DFT results

compound & space group & system & functional & remark & lateral strain ε_lat parallel to [010] at 1% axial extension [%] & lateral strain ε_lat parallel to [010] at 2.5% axial extension [%] & lateral strain ε_lat parallel to [010] at 5% axial extension [%] \\
\hline
Pt & Fm-3m & in tension along [100], other stresses relaxed & DFT (r2SCAN) & a lower, probably false magnetic state was set aside & -0.4 & -1.0 & -1.9 \\